Calculated properties

At the HSE06 level, the (10-10) facet of Hf6AuAs2 [P-62m] (film 6.4 angstroms in thickness) shows a DOS within ~0.2 eV of E_F of 0.607 states/eV per atom.

At the SOGGA level, Rh5Cu [P4/mmm] shows a DOS within ~0.2 eV of E_F of 1.333 states/eV per atom.

At the vdW-DF-cx level, the (001) facet of VSnS4 [P21/c] (film 12.4 angstroms in thickness) shows a DOS within ~0.2 eV of E_F of 0.368 states/eV per atom, a spin polarization near E_F of 26.46 % and a maximum site-projected spin moment of 1.555 Bohr magnetons.

According to SG4, the (100) facet of Sc5HfN4 [C2/m] (film 20.2 angstroms in thickness) has a DOS within ~0.2 eV of E_F of 0.451 states/eV per atom.

According to vdW-DF-cx, the (100) facet of Y2HfRh2 [P4/mbm] (film 13.9 angstroms in thickness) has a DOS within ~0.2 eV of E_F of 1.000 states/eV per atom.

At the mTASK level, the (100) surface of Zr2AuAg [I4/mmm] (6.3 Å film) (remark: doubtful) shows a DOS within ~0.2 eV of E_F of 1.001 states/eV per atom.

According to PBEsol, PdNi3GeSi [P3m1] has a DOS within ~0.2 eV of E_F of 0.552 states/eV per atom, a Hill shear modulus of 57.11 GPa, a Young's modulus (Voigt–Reuss–Hill average) of 156.6 GPa, an elastic tensor component C11 of 315.7 GPa, an elastic tensor component C12 of 206.9 GPa and an elastic tensor component C13 of 139.7 GPa.

According to PBEsol, the (0001) facet of SnTe2 [P-3m1] (film 22.8 angstroms in thickness) has a DOS within ~0.2 eV of E_F of 0.573 states/eV per atom.